Calculated properties

BiSbTe$_3$ in P2$_1$/m, #11, 2D form, thickness 1 layer / PBEsol+D3 / hole effective mass (harmonic mean over directions): 0.672 m_0
ordered K$_2$Se$_{0.5}$Te$_{0.5}$ in R-3m, #166 / GGA-PBE (remark: doubtful) / hole effective mass (harmonic mean over directions): 3.035 m_0
AsS$_3$Sb in C2/m, #12 / GLLB-SC / hole effective mass (harmonic mean over directions): 0.729 m_0
AlCdInO$_4$ in R3m, #160 / GGA-PBE (remark: doubtful) / hole effective mass (harmonic mean over directions): 2.888 m_0
SnGeSe2 in Pmc21 / DFT-LDA / hole effective mass (harmonic mean over directions): 0.354 m_0
Ag$_{10}$PS$_8$Sb in Cm, #8 / r²SCAN / hole effective mass (harmonic mean over directions): 1.054 m_0 / formation energy referenced to the Cmc21 phases of Ag$_5$SbS$_4$ and Ag$_5$PS$_4$: 2.582 meV atom⁻¹
ordered MgSn$_{0.25}$Ge$_{0.25}$Si$_{0.5}$N$_2$ in P1, #1 / DFT-LDA / hole effective mass (harmonic mean over directions): 1.880 m_0
CdI2-type MgI2 in P-3m1 / PW91 / hole effective mass (harmonic mean over directions): 0.723 m_0